Formula; Symmetry; System; Method; Remark; top zone-centre optical mode [cm⁻¹]
intermetallic Au2In; I4/mmm, No. 139; in the unit cell of Au2Al; DFT (PBEsol); without LO-TO splitting; 174
WMoS2Se2; P-6m2, No. 187; uniaxial ε_[1-100] = +2%, ε_⊥ = 0; PET-OMat-S+D3(BJ) (machine-learned potential); without LO-TO splitting; 416